Computed values

According to HSE06@PBE, fluorite-type BaBr2 in Fm-3m has a calculated min. direct gap of 5.817 eV.
According to revPBE+D3(BJ), CdSrOTe in Cmcm, No. 63 (on the lattice of SrZnOTe) has a calculated min. direct gap of 0.148 eV.
At the PBE0 level, InSb shows a calculated min. direct gap of 1.032 eV. When it is measured, the band gap is 0.18 eV (cubic, 300 K).
According to PBE0@PBE, ZnSiN2 in R3m, No. 160 (+1.6% biaxial strain in the (0001) plane, other dimensions held) has a calculated min. direct gap of 2.522 eV.
According to HSE06@PBE, Na2GeO3 in Cmc2_1, No. 36 (on the lattice of Na2SiO3) has a calculated min. direct gap of 5.312 eV.
At the BLYP level, cuprite (Cu2O) (-0.75% biaxial strain in the (001) plane) shows a calculated min. direct gap of 0.494 eV. In the lab, unstrained Cu2O (cuprite, Pn-3m) shows a band gap of 2.0 eV.
At the DFT (PBE) level, NaNbS2 in P63/mmc shows a calculated min. direct gap of 1.341 eV.
At the GW (G0W0 from LDA) level, zinc-blende AlAs in F-43m (-3% biaxial strain in the (001) plane) shows a calculated min. direct gap of 2.460 eV. In the lab, unstrained AlAs (zincblende, F-43m) shows a smallest direct gap of 3.14 eV (300 K, transmission).